Calculated properties

crystal & symmetry & functional & remark & relative total energy (P21/m phase taken as zero) [meV/atom] \\
\hline
cubic bismuth antimonide & Fm$\bar{3}$m, cubic & DFT-PBEsol & - & 13.26 \\
α′-CoFe & - & MACE-MPA-0 (machine-learned potential) & - & -53.94 \\
tetragonal MgSb$_{2}$ & I4/mmm, tetragonal & DFT-PBE & doubtful: it includes the strain energy of another functional's geometry & 73.05 \\